When the reaction SiCl3CH3(g) → SiCl2CH3* + Cl* (dissociative adsorption) at two neighbouring top atoms (bare Si and bare Si) on otherwise H-terminated 4H-SiC(0001) (0.98 nm² cell) is calculated with r2SCAN+rVV10 (remark: this method missed its lab check on barriers; a spin crossing wasn't calculated; a structure isn't fully relaxed), the activation barrier (from the adsorbed state) is 0.22 eV and the overall barrier (largest rise from any state to a later one) is 0.22 eV.

When the reaction Si-H* + Ru(tmm)(CO)3 → Si-Ru(CO)3(tmm·H)* (Ru(tmm)(CO)3 = tricarbonyl(trimethylenemethane)ruthenium) on Si0.5Ge0.5(100)-(2×1), with one H on each dimer atom (1.22 nm² cell) is calculated with ωB97M-V//r2SCAN+rVV10 (remark: r2SCAN+rVV10 missed its lab check on barriers; from a constrained structure, not a true saddle; one random arrangement of the alloy), the activation barrier (from the adsorbed state) is 1.99 eV and the transition-state energy (relative to the separated reactants) is 1.47 eV.

We ran ωB97M-V//r2SCAN+rVV10 on the reaction GeH4(g) + H* → GeH3* + H2(g) (exchange with a surface group; the molecule's Ge atom gives one of its own H atoms to the leaving group, and takes the surface's) at a surface Si atom that is rebonded to a step on H-covered Si(001)-2×1 with rebonded SB steps (4.73 nm² cell) (remark: not checked against measurements) and found that its activation barrier (from the adsorbed state) is 2.19 eV, its transition-state energy (relative to the separated reactants) is 1.91 eV, its reverse barrier (from the adsorbed products) is 2.16 eV and its overall barrier (largest rise from any state to a later one, desorption included) is 2.19 eV.

When the reaction PH2(tBu) → PH2* + tBu* (opening one of the surface's Si-O bonds; PH2(tBu) = (tert-butyl)phosphine) on dehydrated surface of amorphous SiO₂ bearing strained, exposed Si centers and 1.4 free OH groups per square nanometer (1.45 nm² cell) is calculated with rev-vdW-DF2//r2SCAN+rVV10 (remark: r2SCAN+rVV10 missed its lab check on barriers; one patch of a glass that a learned potential made; the slab has a lower form), the activation barrier (from the adsorbed state) is 1.93 eV and the transition-state energy (relative to the separated reactants) is 0.75 eV.

When the reaction BCl3 → BCl2* + Cl* (dissociative adsorption) on bare Ru(0001) (1.01 nm² cell) is calculated with RPBE//r2SCAN+rVV10 (remark: r2SCAN+rVV10 missed its lab check on barriers), the activation barrier (from the adsorbed state) is 0.04 eV, the transition-state energy (relative to the separated reactants) is -0.19 eV and the reverse barrier is 0.82 eV.

We ran optB88-vdW//r2SCAN+rVV10 on the reaction Ta(NtBu)(NMe2)3 → TaC10H27N4* (in which the surface's N-Si bond parts; Ta(NtBu)(NMe2)3 = (tert-butylimido)tris(dimethylamido)tantalum) on amorphous Si3N4 with 4.3 NH2 and 4.3 NH per nm² (1.16 nm² cell) (remark: r2SCAN+rVV10 missed its lab check on barriers; crowded by its periodic images; its edge-sharing tetrahedra may be unusually reactive; one patch of a glass that a learned potential made; the slab has a lower form) and found that its activation barrier (from the adsorbed state) is 1.27 eV.

We ran optB88-vdW//r2SCAN+rVV10 on the reaction iPrOH → OiPr* + H* (by O-H scission; iPrOH = isopropanol) on amorphous Al2O3 with 7.2 OH per nm² (1.11 nm² cell) (remark: r2SCAN+rVV10 missed its lab check on barriers; one patch of a glass that a learned potential made; the slab has a lower form) and found that its activation barrier (from the adsorbed state) is 0.58 eV and its transition-state energy (relative to the separated reactants) is -0.69 eV.

We ran r2SCAN+rVV10 on the reaction SiMe2Cl2 → SiC2H6* + Cl* + Cl* (in which further bonds part too; SiMe2Cl2 = dichlorodimethylsilane) on bare (110) face of tungsten (1.13 nm² cell) (remark: this method missed its lab check on barriers) and found that its activation barrier (from the adsorbed state) is 0.39 eV and its transition-state energy (relative to the separated reactants) is -0.45 eV.

When the etch step *Hf + *OH + HCl(g) + H2O(g) → *Hf-Cl + H2O(g) + H2O(g) (HCl turning OH into H2O, with H2O as the proton's relay) on aminated monoclinic HfO₂(001), with 3.8 bridging NH₂ and 3.8 bridging OH per nm² (1.06 nm² cell) is calculated with HSE06-D3(BJ)//r2SCAN+rVV10 (remark: not checked against measurements; a barrierless path may exist; the surface is metastable, as it has a lower form), the activation barrier (from the adsorbed state) is 0.05 eV and the transition-state energy (relative to the separated reactants) is -0.77 eV.

We ran optB88-vdW//r2SCAN+rVV10 on the reaction OH* + Hacac → acac* + H2O (Hacac = acetylacetone (enol)) on TiN(111) with a full monolayer of O at the next-layer N lattice sites and 1/3 ML H bonded to O (0.93 nm² cell) (remark: r2SCAN+rVV10 missed its lab check on barriers; a higher saddle may lie on the way) and found that its activation barrier (from the adsorbed state) is 2.98 eV and its transition-state energy (relative to the separated reactants) is 1.83 eV.